Computed values

Q: What does HSE06 on r2SCAN geometries give for an O atom (bonded to 1 In, 1 Ga and 2 Zn; to 1 In, 1 Ga and 1 Zn without the defect; 2.37 Å from the defect) at an O vacancy holding one H (charge +1; as H on metal; the missing O was bonded to 1 Ga and 2 Zn; nearest metals Zn at 1.9 Å, Zn at 2.1 Å, Ga at 2.1 Å, Zn at 2.8 Å and In at 3.3 Å) in amorphous InGaZnO4 (remark: such values missed their lab check; a learned potential made the glass; includes a lasting rearrangement of the glass)?
A: The oxygen-17 quadrupolar coupling C_Q is -2.42 MHz.